low-density non-crystalline InGaZnO$_{4}$ (mass density 4.75 g/cm³), O atom (bonded to 2 In and 1 Ga; to 3 In and 1 Ga without the defect; 2.69 Å from the defect) at an O vacancy holding two H (charge 0; as two H on metals; the missing O was bonded to 2 In and 1 Ga; nearest metals Ga at 1.9 Å, In at 2.3 Å, In at 2.3 Å, In at 3.5 Å and Zn at 4.0 Å) by r2SCAN meta-GGA (remark: not checked against measurements; a learned potential made the glass; with the core hole its sign may differ) → initial-state O 1s binding-energy shift (relative to its element's mean in the defect-free film) -0.65 eV, initial-state O 1s binding-energy shift (relative to the same atom without the defect) -0.19 eV